DFT results

DFT-r2SCAN predicts that Ba₃Cu₂Ga₉ in Immm has a formation energy from the elements of -0.36 eV per atom.
r2SCAN+rVV10 gives SmAsTe in Pnma a formation energy from the elements of -1.44 eV per atom.
DFT-r2SCAN gives TaNiP₈ in P-31c a formation energy from the elements of -0.33 eV per atom.
DFT-r2SCAN predicts that ordered SrIn₀.₇₅Ga₀.₂₅ in Pmm2 has a formation energy from the elements of -0.53 eV per atom.
r2SCAN+rVV10 predicts that AgInS₂ in Pmn2₁ has a formation energy from the elements of -0.47 eV per atom.
DFT-r2SCAN predicts that RbCoUS₃ in Cmcm has a formation energy from the elements of -1.46 eV per atom.
DFT-r2SCAN gives Ca2PbZrO6 in R3 a formation energy from the elements of -2.75 eV per atom.
DFT-r2SCAN predicts that Na2In2B2P4O16(OH)2 in P21/c has a formation energy from the elements of -2.28 eV per atom.
DFT-r2SCAN predicts that Ir2AgGa2 in P4/mbm has a formation energy from the elements of -0.27 eV per atom.
r2SCAN+rVV10 predicts that C₅H₇Br₃N₂ in P2₁/c has a formation energy from the elements of -0.12 eV per atom.
DFT-r2SCAN gives Cu₅Sn in Cmmm a formation energy from the elements of 0.05 eV per atom.
DFT-r2SCAN predicts that La₃GeSi in Pmmn has a formation energy from the elements of -0.73 eV per atom.
DFT-r2SCAN gives Tl₃Fe₂S₄ in Pnma a formation energy from the elements of -0.56 eV per atom.
r2SCAN+rVV10 predicts that Mn₃TeS₈ in R-3m has a formation energy from the elements of -0.54 eV per atom.
DFT-r2SCAN gives BaPd₃Te₂ in C2/m a formation energy from the elements of -0.79 eV per atom.
DFT-r2SCAN predicts that LaCu₅Ga₂ in Immm has a formation energy from the elements of -0.20 eV per atom.
DFT-r2SCAN predicts that ScRu₆Ga₅ in Cmmm has a formation energy from the elements of -0.42 eV per atom.
DFT-r2SCAN predicts that ScMnNiSi₂ in I-4m2 has a formation energy from the elements of -0.66 eV per atom.
DFT-r2SCAN gives MnPt₅ in P4/mmm a formation energy from the elements of -0.27 eV per atom.
r2SCAN+U predicts that Mn2(SO4)3 in R-3 has a formation energy from the elements of -1.66 eV per atom. When Mn2(SO4)3 (phase not stated) is measured, the formation enthalpy is -666.9 kcal/mol (298 K).
DFT-r2SCAN predicts that Zr3Ag2In4 in C2/m has a formation energy from the elements of -0.27 eV per atom.
DFT-r2SCAN gives BaCrPu2N4 in Cmcm a formation energy from the elements of -1.24 eV per atom.
r2SCAN+rVV10 predicts that SrAlI in R3m has a formation energy from the elements of -1.06 eV per atom.
r2SCAN+rVV10 predicts that C16H28N6O18P4Zn2 in P-1 has a formation energy from the elements of -0.78 eV per atom.
r2SCAN+rVV10 gives Cs₂HI in R-3m a formation energy from the elements of -0.99 eV per atom.
DFT-r2SCAN gives Ba₂YF₈ in C2/m a formation energy from the elements of -3.85 eV per atom.
DFT-r2SCAN predicts that Fe₅Co₂ in P-1 has a formation energy from the elements of -0.10 eV per atom.
DFT-r2SCAN gives Sc₃Co₂Zn₉ in Immm a formation energy from the elements of -0.25 eV per atom.
r2SCAN+rVV10 predicts that Tl₄AgNp₃S₈ in R-3m has a formation energy from the elements of -1.20 eV per atom.
r2SCAN+U+rVV10 gives Mg₂VBr₆ in C2/m a formation energy from the elements of -1.54 eV per atom.
DFT-r2SCAN predicts that Ca₃Al₂Sn₄ in C2/m has a formation energy from the elements of -0.48 eV per atom.
DFT-r2SCAN predicts that PtAuSn₆ in C2/m has a formation energy from the elements of -0.14 eV per atom.